DFT results

NH2/H-terminated Si(100)-(2×1) (one of each per dimer, all NH2 on the same side of the dimer row), surface Si atom (bonded to N and 2 Si, and to O of the adsorbate; 1.6 Å below the adsorbate-free surface's top heavy atom) beside reacted HCOOH (inserted into a surface Si-Si bond), at a coverage of 0.85/nm² by HSE06 ΔSCF on r2SCAN+rVV10 geometries (remark: other products may be lower) → Si 2p3/2 binding energy (referenced to the vacuum level of the adsorbate-free surface, calibrated to one measured line) 104.70 eV, Si 2p3/2 binding energy shift relative to the substrate peak 1.34 eV
bare (001) surface of C54-TiSi2, surface Si atom (bonded to Si and 4 Ti, and to In of the adsorbate; level with the adsorbate-free surface's top heavy atom) beside reacted InCl3 (split into In (on Si) and 3 × Cl (on Ti)), at a coverage of 0.64/nm² by RPBE ΔSCF on r2SCAN+rVV10 geometries (remark: its lab check passed, but had no case like this; the thin slab distorts; the surface is metastable, as it has a lower form; other products may be lower) → Si 2p3/2 binding energy (referenced to the Fermi level, calibrated to one measured line) 99.20 eV, Si 2p3/2 binding energy shift relative to the substrate peak 0.12 eV